| Formula | Symmetry | Case | Functional | Remark | Result |
|---|---|---|---|---|---|
| TaSiC2 | P3m1, no. 156 | - | LAK | - | N(E) within ~0.4 eV of E_F 0.200 states/eV per atom |
| SiC | Pmm2, no. 25 | Ga-for-C substitution (Ga_C) (next to 4 C), doped at 1 in 16, biaxially strained by +2.4% in the (010) plane | PBE | - | N(E) within ~0.4 eV of E_F 0.102 states/eV per atom |
| TiNb5Cr2C4 | Pm, no. 6 | - | PBEsol | - | N(E) within ~0.4 eV of E_F 0.608 states/eV per atom |
| GaBSb2 | P3m1 | neutral Ga-on-Sb antisite (next to 4 B), 32-atom cell | r2SCAN | - | N(E) within ~0.4 eV of E_F 0.134 states/eV per atom |
| PdNiSi2 | Pmn21, no. 31 | neutral Si monovacancy (V_Si) (site 2 of 2), supercell of 32 atoms | PBE | - | N(E) within ~0.4 eV of E_F 0.290 states/eV per atom |
| Fe3C | Pnma, no. 62 | B-for-C substitution (B_C), x_B = 25% | optB88-vdW | - | N(E) within ~0.4 eV of E_F 0.959 states/eV per atom; spin polarisation near the Fermi level -5.71 %; M_tot per cell 20.11 Bohr magnetons; highest spin magnetic moment among all atomic sites 1.973 Bohr magnetons |
| RhO2 | P42/mnm, no. 136 | - | PBE | - | N(E) within ~0.4 eV of E_F 0.597 states/eV per atom |
| A15 Ti3Ir | - | Hg-for-Ir substitution (Hg_Ir), 1 in every 8 substituted | PBE | - | N(E) within ~0.4 eV of E_F 1.289 states/eV per atom |
| Fe2Co4InSb | R-3m | Hg substituting for In, 1 in 4 | r2SCAN | doubtful | N(E) within ~0.4 eV of E_F 0.266 states/eV per atom; spin polarisation near the Fermi level 14.94 % |
| Ag3Pb3AuSb | Pmm2, no. 25 | - | PBE | - | N(E) within ~0.4 eV of E_F 0.353 states/eV per atom |
| TiIrO4 | Cmmm, no. 65 | neutral H interstitial defect (H_i), supercell of 24 atoms | LDA | - | N(E) within ~0.4 eV of E_F 0.317 states/eV per atom |
| Mg2Sc | P63/mmc, no. 194 | neutral Sc monovacancy (V_Sc), supercell of 24 atoms | optB88-vdW | - | N(E) within ~0.4 eV of E_F 1.069 states/eV per atom |
| SrAg4AsSb | R3m, no. 160 | neutral As on the Sb site (As_Sb), supercell of 28 atoms | PBEsol | - | N(E) within ~0.4 eV of E_F 0.154 states/eV per atom |
| Al4HfZrC5 | R3m, no. 160 | Sn-for-Al substitution (Sn_Al) (site 1 of 4), 1 in every 12 substituted | PBEsol | - | N(E) within ~0.4 eV of E_F 0.102 states/eV per atom |
| ordered Al0.75In0.25 | R-3m, no. 166 | at a (111) biaxial strain of -1.5% | PBE | - | N(E) within ~0.4 eV of E_F 0.444 states/eV per atom |
| AlB2-type TiB2 | P6/mmm | - | PBEsol | - | N(E) within ~0.4 eV of E_F 0.124 states/eV per atom |
| Pt5HgP | P4/mmm | Au substituting for Pt (12-fold site), 1 in 20 | PBEsol | - | N(E) within ~0.4 eV of E_F 0.418 states/eV per atom |
| SnSi4C3Ge2 | Cm, no. 8 | - | GFN1-xTB (tight binding) | - | N(E) within ~0.4 eV of E_F 0.206 states/eV per atom |
| TiPdGe | P-62m, no. 189 | Sn-for-Ge substitution (Sn_Ge) (next to 6 Pd and 3 Ti), 1 in every 9 substituted | MS2 | - | N(E) within ~0.4 eV of E_F 0.603 states/eV per atom |
| Zr2AlN MAX phase | - | neutral H interstitial defect (H_i), supercell of 32 atoms | r2SCAN | - | N(E) within ~0.4 eV of E_F 0.351 states/eV per atom |
| ordered NbMoS0.5Se3.5 | P3m1, no. 156 | - | rev-vdW-DF2 | - | N(E) within ~0.4 eV of E_F 0.392 states/eV per atom |
| ScTa2NbRe2 | Cm | - | RPBE | - | N(E) within ~0.4 eV of E_F 0.504 states/eV per atom |
| Al3N2P | P3m1, no. 156 | - | LDA | - | N(E) within ~0.4 eV of E_F 0.054 states/eV per atom |
| MoNiP | P-62m, no. 189 | As-for-P substitution (As_P) (3-fold site), x_As = 16.7% | r2SCAN | - | N(E) within ~0.4 eV of E_F 0.632 states/eV per atom |